## orthorhombic YMnIr(112) surface [Imma, No. 74]
r2SCAN meta-GGA results
specific surface energy: 1.79 J m-2

## tetragonal V$_5$Se$_4$(110) surface [I4/m, No. 87]
DFT (PBEsol) results
specific surface energy: 0.73 J m-2

## trigonal ThIr$_2$O$_6$(10-12) surface [P-31m, No. 162]
r2SCAN meta-GGA results
specific surface energy: 1.31 J m-2

## Zn3P2S8 [C2], (110) surface
r2SCAN meta-GGA results
specific surface energy: 0.17 J m-2

## orthorhombic ordered HgTe$_{0.25}$Se$_{0.75}$(110) surface [Pmn2$_1$, No. 31]
r2SCAN meta-GGA results
specific surface energy: 0.14 J m-2

## RhSe2Cl7 [P21/c], (10-1) surface
r²SCAN+rVV10 results
specific surface energy: 0.14 J m-2

## monoclinic Cu$_2$In$_2$SeS$_3$(30-1) surface [C2, No. 5]
r2SCAN meta-GGA results
specific surface energy: 0.53 J m-2

## monoclinic Sr$_2$ErMoO$_6$(11-1) surface [P2$_1$/c, No. 14]
r2SCAN meta-GGA results
specific surface energy: 1.14 J m-2

## orthorhombic La$_2$Ni$_2$Ag(010) surface [Cmmm, No. 65], spin-restricted
r2SCAN meta-GGA results
specific surface energy: 0.82 J m-2

## monoclinic Ag$_2$MgGeO$_4$(110) surface [Pc, No. 7]
r2SCAN meta-GGA results
specific surface energy: 0.77 J m-2

## triclinic Mn$_3$Fe$_9$Co(03-1) surface [P1, No. 1]
r2SCAN meta-GGA results
specific surface energy: 2.46 J m-2

## hexagonal WCo$_3$(11-22) surface [P-6m2, No. 187]
r2SCAN meta-GGA results
specific surface energy: 2.20 J m-2

## monoclinic Sr$_2$Hf$_3$O$_8$(31-1) surface [C2/m, No. 12]
r²SCAN+rVV10 results
specific surface energy: 1.05 J m-2

## orthorhombic Mn$_2$Co$_3$Si(132) surface [Cmmm, No. 65]
r2SCAN meta-GGA results
specific surface energy: 2.34 J m-2

## rock-salt ThN [Fm-3m], (100) surface
r2SCAN meta-GGA results
specific surface energy: 1.25 J m-2

## tetragonal PbLa$_2$O$_2$(101) surface [I4/mmm, No. 139]
r2SCAN meta-GGA results
remark: perhaps lowered by a distortion
specific surface energy: 0.70 J m-2

## monoclinic EuGd$_2$BeO$_5$(110) surface [P2$_1$/c, No. 14]
r2SCAN meta-GGA results
specific surface energy: 1.26 J m-2

## hexagonal Sc$_5$Ge$_3$(0001) surface [P6$_3$/mcm, No. 193], terminated at a different atomic plane
DFT (PBEsol) results
specific surface energy: 1.48 J m-2

## cubic GeSi$_{26}$C$_{27}$(110) surface [F-43m, No. 216]
r2SCAN meta-GGA results
remark: may be polar
specific surface energy: 3.16 J m-2

## orthorhombic ZrMoMn(011) surface [Imma, No. 74]
r2SCAN meta-GGA results
specific surface energy: 2.38 J m-2

## orthorhombic Ta$_3$Al(110) surface [Cmcm, No. 63]
DFT-LDA results
specific surface energy: 2.45 J m-2

## Zr2Ag3 [P4/nmm], (001) surface
r²SCAN+rVV10 results
specific surface energy: 1.71 J m-2

## cubic NaMn$_7$O$_{12}$(110) surface
r2SCAN meta-GGA results
specific surface energy: 1.21 J m-2

## monoclinic CuAlSeS(110) surface [Cc, No. 9]
r2SCAN meta-GGA results
specific surface energy: 0.52 J m-2